Calculations on TiN (titanium(III) nitride) with r²SCAN (remark: not checked against measurements) yield a PDOS_Ti-d(EF)/ΣPDOS(EF) of 86 %, a N s contribution to the projected density of states at the Fermi level of 1 % and a N p contribution to the projected density of states at the Fermi level of 13 %. Calculations on Al5Ni2Zr (#139) with r²SCAN (remark: not checked against measurements) yield a PDOS_Al-d(EF)/ΣPDOS(EF) of 1 %. Calculations on Heusler AlNbNi2 with r²SCAN (remark: not checked against measurements; the lattice has imaginary phonons at 295 K in one or more functionals) yield an Al s contribution to the projected density of states at the Fermi level of 1 %, an Al p contribution to the projected density of states at the Fermi level of 10 %, a Nb s contribution to the projected density of states at the Fermi level of 1 %, a PDOS_Nb-d(EF)/ΣPDOS(EF) of 33 %, a Ni s contribution to the projected density of states at the Fermi level of 2 % and a Ni p contribution to the projected density of states at the Fermi level of 2 %. With r²SCAN, we obtain for Heusler Ag2InLi (remark: not checked against measurements) an In p contribution to the projected density of states at the Fermi level of 59 %. With r²SCAN, we obtain for D022 vanadium trialuminide (Strukturbericht D0_22) (remark: not checked against measurements) an Al p contribution to the projected density of states at the Fermi level of 7 %, a PDOS_Al-d(EF)/ΣPDOS(EF) of 4 % and a PDOS_V-d(EF)/ΣPDOS(EF) of 89 %. With r²SCAN, we obtain for Ti2InC (P63/mmc) (remark: not checked against measurements) a Ti s contribution to the projected density of states at the Fermi level of 1 %, a Ti p contribution to the projected density of states at the Fermi level of 1 %, a PDOS_Ti-d(EF)/ΣPDOS(EF) of 84 %, an In s contribution to the projected density of states at the Fermi level of 3 %, an In p contribution to the projected density of states at the Fermi level of 9 % and a PDOS_In-d(EF)/ΣPDOS(EF) of 1 %. With r²SCAN, we obtain for fcc Ir (Fm-3m) (remark: not checked against measurements) an Ir s contribution to the projected density of states at the Fermi level of 3 %, an Ir p contribution to the projected density of states at the Fermi level of 2 % and a PDOS_Ir-d(EF)/ΣPDOS(EF) of 95 %.